Computed values

Task: estimate the r²SCAN result for orthorhombic NiIr5 [Cmmm].
Answer: magnetisation μ0M 0.20 T and degree of spin polarisation at the Fermi energy 17 %

Q: What does r²SCAN give for rhombohedral ordered Mg0.5Zn0.5Pt2Ga [R-3m]?
A: The Pt-5d N(EF) per eV per Pt atom is 0.39, the Zn-3d N(EF) per eV per Zn atom is 0.011, the Ga-4s N(EF) per eV per Ga atom is 0.092 and the Ga-4p N(EF) per eV per Ga atom is 0.41.

Task: estimate the r²SCAN result for cubic Rh2ZnIn [Fm-3m].
Answer: reflectivity for light of wavelength 450 nm 51 %, reflectivity for light of wavelength 550 nm 54 %, reflectivity for light of wavelength 633 nm 53 % and reflectivity for light of wavelength 650 nm 52 %

Task: estimate the r²SCAN result for tetragonal MoRhPt2 [I-4m2].
Answer: E_form -0.3 eV/atom

Task: estimate the r²SCAN result for orthorhombic CaCuGe2 [Cmcm].
Answer: abs(CQ) for Cu 12.1 MHz and highest NQR transition frequency for Cu 6.19 MHz

Q: What does HSE give for orthorhombic CsCeScS5 [Cmcm]?
A: The calculated Eg (direct) is 1.86 eV, the calculated E_gap with SO coupling is 1.57 eV and the calculated lowest direct bandgap including spin-orbit interaction is 1.75 eV.

Task: estimate the r2SCAN+rVV10 result for monoclinic C19H13CoNO5 [C2/c].
Answer: mean atomic volume 9 Å^3/atom

Task: estimate the r2SCAN+rVV10 result for triclinic CuC10O2N2H8S2 [P-1].
Answer: principal EFG component Vzz at the N site 5.52 ×10²¹ V/m², N quadrupolar asymmetry parameter ηQ 0.71, abs(CQ) for N 2.73 MHz, highest NQR transition frequency for N 2.54 MHz, principal EFG component Vzz at the Cu site 7.05 ×10²¹ V/m² and Cu quadrupolar asymmetry parameter ηQ 0.85

Q: What does HSE give for K3Na2AgF9 [C2/m]?
A: The calculated band gap Eg is 0.3 eV.

Q: What does r²SCAN give for monoclinic SrPd(PO4)2 [C2/c]?
A: The incompressibility is 80 GPa.

Task: estimate the r2SCAN+rVV10 result for triclinic C3H10N10O [P-1].
Answer: Pugh's ductility index (B/G) 2.12, longitudinal speed of sound 4.21 km s⁻¹, vt 2.27 km s⁻¹, vm 2.53 km s⁻¹, Debye temp. 369 K and minimum phonon thermal conductivity 1.2 W m⁻¹ K⁻¹

Task: estimate the r²SCAN result for tetragonal KNaLaNbO5 [P4/nmm].
Answer: principal EFG component Vzz at the K site 1.62 ×10²¹ V/m², K quadrupolar asymmetry parameter ηQ 0.00, abs(CQ) for K 2.36 MHz, highest NQR transition frequency for K 1.18 MHz, principal EFG component Vzz at the Na site 0.64 ×10²¹ V/m² and Na quadrupolar asymmetry parameter ηQ 0.00